First-principles data

Compound, Symmetry, Theory, Result
NiPdY2, P21/m, r2SCAN, elastic constant (C46) 2.1 GPa
Ag5PTe6, C2/m, r2SCAN+rVV10, resistivity times mean free path along worst axis 19.2 ×10⁻¹⁶ Ω m²
CoIr12Mn3, P4/mmm, r2SCAN, mean Bader charge (Mn) 1.03 e; mean Bader charge (Co) 0.61 e; mean Bader charge (Ir) -0.31 e
Ru6Sc5Si, Immm, r2SCAN, absorption of a small sphere in water (400 to 700 nm) 14 μm²/μm³; absorption of a small sphere in water (700 to 1350 nm) 7.8 μm²/μm³
Co5LaP2, Immm, r2SCAN, nearest neighbours (Co–P) 2.12 Å; nearest neighbours (La–P) 2.98 Å
CoSi2U, Cmcm, r2SCAN, states at the Fermi level per eV per atom of its element (U 6d) 0.30; states at the Fermi level per eV per atom of its element (U 5f) 1.25; states at the Fermi level per eV per atom of its element (Co 3d) 0.50; states at the Fermi level per eV per atom of its element (Si 3p) 0.12
Cl5HgMo, P-1, r2SCAN+U+rVV10, mean electron mass 11.00 m_e
Y2CuAg, P4/mmm, r2SCAN, interband ε2 (0.5 eV) 50; interband ε2 (0.75 eV) 51; interband ε2 (1 eV) 29; interband ε2 (1.25 eV) 11; interband ε2 (1.5 eV) 6.3; interband ε2 (2 eV) 5.6